DFT (r2SCAN) predicts that a (100)-oriented Mg$_{2}$Ag$_{2}$In surface [#127] (7.5 Å thin film) has a mean NN distance of 2.801 Å, a film thickness (nucleus to nucleus) of 5.951 Å and a minimum nearest-neighbour distance of 2.757 Å. DFT (r2SCAN) gives a (10$\bar{1}$1)-oriented Au$_{4}$InGa$_{2}$ surface [#166] (7.3 Å thin film) a mean NN distance of 2.616 Å, a film thickness (nucleus to nucleus) of 5.450 Å and a minimum nearest-neighbour distance of 2.519 Å. DFT-PBEsol gives a (110)-oriented MnFe$_{4}$Ni$_{5}$ surface [#83] (11.7 Å thin film) a mean NN distance of 2.418 Å, a film thickness (nucleus to nucleus) of 10.79 Å and a minimum nearest-neighbour distance of 2.343 Å. DFT (r2SCAN) gives a (111)-oriented Ni$_{6}$In$_{2}$C surface [#225] (8.6 Å thin film) a mean NN distance of 2.055 Å, a film thickness (nucleus to nucleus) of 7.197 Å and a minimum nearest-neighbour distance of 1.854 Å. DFT (r2SCAN) gives a (10$\bar{1}$0)-oriented Ta$_{2}$Nb surface [#164] (8.0 Å thin film) a mean NN distance of 2.723 Å, a film thickness (nucleus to nucleus) of 6.385 Å and a minimum nearest-neighbour distance of 2.684 Å. r2SCAN+D3(BJ) predicts that a free-standing 2D crystal of PtPdSe$_{4}$ [#12] (1 ML) has a mean NN distance of 2.503 Å, an out-of-plane distance between the outermost atoms of 2.662 Å, a unit-cell edge length a of 3.678 Å and a b of 6.367 Å. HSE06+D3 predicts that a sheet of Ge2PtS2Te2 [C2/m] (1 layer) has a mean NN distance of 2.432 Å, an out-of-plane distance between the outermost atoms of 5.985 Å, a unit-cell edge length a of 3.671 Å and a b of 11.32 Å. DFT (r2SCAN) gives a (110)-oriented HfAs surface [#63] (10.0 Å thin film) a mean NN distance of 2.637 Å, a film thickness (nucleus to nucleus) of 10.02 Å and a minimum nearest-neighbour distance of 2.567 Å. DFT (r2SCAN) gives the (10-10) surface of Cs4RbCuSb2 [R-3m] (9.1 Å film) a mean NN distance of 3.266 Å, a film thickness (nucleus to nucleus) of 12.02 Å and a minimum nearest-neighbour distance of 2.492 Å. DFT-PBEsol gives a (010)-oriented KRuPb$_{2}$O$_{6}$ surface [#14] (9.4 Å thin film) a mean NN distance of 2.042 Å, a film thickness (nucleus to nucleus) of 7.935 Å and a minimum nearest-neighbour distance of 1.773 Å. DFT (r2SCAN) gives the (100) surface of WMo8 [I4/mmm] (9.4 Å film) a mean NN distance of 2.635 Å, a film thickness (nucleus to nucleus) of 7.564 Å and a minimum nearest-neighbour distance of 2.607 Å. DFT-PBEsol predicts that a (010)-oriented AgSnCrSe$_{3}$ surface [#63] (14.4 Å thin film) has a mean NN distance of 2.532 Å, a film thickness (nucleus to nucleus) of 12.43 Å and a minimum nearest-neighbour distance of 2.418 Å. DFT (r2SCAN) gives a (101)-oriented Zr$_{4}$AuGe surface [#124] (6.3 Å thin film) a mean NN distance of 2.784 Å, a film thickness (nucleus to nucleus) of 4.743 Å and a minimum nearest-neighbour distance of 2.697 Å. DFT (r2SCAN) gives a (110)-oriented MgSc$_{2}$Ir surface [#225] (9.4 Å thin film) a mean NN distance of 2.778 Å, a film thickness (nucleus to nucleus) of 8.445 Å and a minimum nearest-neighbour distance of 2.595 Å. DFT (r2SCAN) gives the (10-10) surface of IrAl6Si2 [P-62m] (5.8 Å film) a mean NN distance of 2.503 Å, a film thickness (nucleus to nucleus) of 4.121 Å and a minimum nearest-neighbour distance of 2.459 Å. DFT (r2SCAN) gives a (010)-oriented AgAuCuSn surface [#11] (9.0 Å thin film) a mean NN distance of 2.690 Å, a film thickness (nucleus to nucleus) of 7.013 Å and a minimum nearest-neighbour distance of 2.655 Å.